First-principles data

With DFT-PBE, we obtain for LiCuHgI4 [P222] a transverse sound velocity v_t of the polycrystalline aggregate of 1.133 km s⁻¹ and an elastic Debye temperature θ_D of 113.3 K. Calculations on Ti8Mn4BeOs3 [Pm-3m] with PET-OMat-S (machine-learned potential) yield a transverse sound velocity v_t of the polycrystalline aggregate of 2.923 km s⁻¹ and an elastic Debye temperature θ_D of 405.3 K. Calculations on MgBe3O4 [Cm] with MACE-MPA-0 (machine-learned potential) yield a transverse sound velocity v_t of the polycrystalline aggregate of 5.377 km s⁻¹ and an elastic Debye temperature θ_D of 880.3 K. Calculations on monoclinic Cs3P2Br7Cl2 [#8] with SevenNet-0 (machine-learned potential) yield a transverse sound velocity v_t of the polycrystalline aggregate of 0.906 km s⁻¹ and an elastic Debye temperature θ_D of 90.50 K. Calculations on monoclinic ordered Ta0.25Nb0.75As0.25P0.75 [#8] with PET-OMat-S (machine-learned potential) yield a transverse sound velocity v_t of the polycrystalline aggregate of 3.597 km s⁻¹ and an elastic Debye temperature θ_D of 467.6 K. Calculations on monoclinic ordered Cd0.5Mg0.25Zn0.25S0.75Te0.25 [#6] with PET-MAD-S 1.6 (machine-learned potential) yield a transverse sound velocity v_t of the polycrystalline aggregate of 2.004 km s⁻¹ and an elastic Debye temperature θ_D of 228.3 K. Calculations on tetragonal ordered Hf0.25Zr0.75SiSe0.5S0.5 [#107] with PET-OMAD-S (machine-learned potential) yield a transverse sound velocity v_t of the polycrystalline aggregate of 3.486 km s⁻¹ and an elastic Debye temperature θ_D of 445.7 K. With SevenNet-l3i5 (machine-learned potential), we obtain for orthorhombic IrRuRh3NiAl6 [#69] a transverse sound velocity v_t of the polycrystalline aggregate of 2.576 km s⁻¹ and an elastic Debye temperature θ_D of 364.1 K. With PET-MAD-S 1.6 (machine-learned potential), we obtain for Cd10SeSTe8 [Pm] a transverse sound velocity v_t of the polycrystalline aggregate of 1.511 km s⁻¹ and an elastic Debye temperature θ_D of 157.0 K. Calculations on Ta3NbAs3P [C2] with PET-MAD-S 1.6 (machine-learned potential) yield a transverse sound velocity v_t of the polycrystalline aggregate of 2.991 km s⁻¹ and an elastic Debye temperature θ_D of 384.6 K. With PET-OMat-S+D3(BJ) (machine-learned potential), we obtain for Bi2InSbTe4Se2 [Cm] a transverse sound velocity v_t of the polycrystalline aggregate of 1.535 km s⁻¹ and an elastic Debye temperature θ_D of 163.5 K. With PET-OMat-S (machine-learned potential), we obtain for Cs3RbBr2I2 [I4mm] a transverse sound velocity v_t of the polycrystalline aggregate of 1.104 km s⁻¹ and an elastic Debye temperature θ_D of 103.0 K. With PET-OMAD-S (machine-learned potential), we obtain for orthorhombic Li3NbTe2S2 [#35] a transverse sound velocity v_t of the polycrystalline aggregate of 1.220 km s⁻¹ and an elastic Debye temperature θ_D of 130.0 K. With MACE-MPA-0 (machine-learned potential), we obtain for monoclinic ordered CdBiS2I0.5Br0.5 [#8] a transverse sound velocity v_t of the polycrystalline aggregate of 1.525 km s⁻¹ and an elastic Debye temperature θ_D of 167.0 K. Calculations on orthorhombic CsAlSO [#74] with DFT-PBE yield a transverse sound velocity v_t of the polycrystalline aggregate of 2.745 km s⁻¹ and an elastic Debye temperature θ_D of 313.3 K. Calculations on monoclinic ordered Cd0.25Hg0.125Zn0.625S [#6] with PET-OMat-S (machine-learned potential) yield a transverse sound velocity v_t of the polycrystalline aggregate of 2.301 km s⁻¹ and an elastic Debye temperature θ_D of 272.2 K. Calculations on monoclinic ordered Zr0.25Hf0.5Ti0.25N [#8] with MACE-MPA-0 (machine-learned potential) yield a transverse sound velocity v_t of the polycrystalline aggregate of 3.641 km s⁻¹ and an elastic Debye temperature θ_D of 537.7 K. With PET-MAD-S 1.6+D3(BJ) (machine-learned potential), we obtain for cubic CuAg3Br4 [#215] a transverse sound velocity v_t of the polycrystalline aggregate of 0.708 km s⁻¹ and an elastic Debye temperature θ_D of 79.63 K. With MACE-MPA-0 (machine-learned potential), we obtain for trigonal Zr2AlRu3 [#164] a transverse sound velocity v_t of the polycrystalline aggregate of 3.394 km s⁻¹ and an elastic Debye temperature θ_D of 444.9 K. Calculations on orthorhombic Hf3CN2 [#71] with MACE-MPA-0 (machine-learned potential) yield a transverse sound velocity v_t of the polycrystalline aggregate of 3.676 km s⁻¹ and an elastic Debye temperature θ_D of 532.6 K. Calculations on Zn4TeS2Se [Pm] with PET-OMAD-S (machine-learned potential) yield a transverse sound velocity v_t of the polycrystalline aggregate of 2.340 km s⁻¹ and an elastic Debye temperature θ_D of 277.6 K. With SevenNet-l3i5 (machine-learned potential), we obtain for monoclinic Sc2AlInGa2N6 [#5] a transverse sound velocity v_t of the polycrystalline aggregate of 3.832 km s⁻¹ and an elastic Debye temperature θ_D of 576.4 K. Calculations on Y3Ag3PbSi2 [P-6] with PET-MAD-S 1.6 (machine-learned potential) yield a transverse sound velocity v_t of the polycrystalline aggregate of 2.477 km s⁻¹ and an elastic Debye temperature θ_D of 295.4 K. With MACE-MPA-0 (machine-learned potential), we obtain for CoNi3HfZrSi4 [P2] a transverse sound velocity v_t of the polycrystalline aggregate of 3.351 km s⁻¹ and an elastic Debye temperature θ_D of 465.2 K.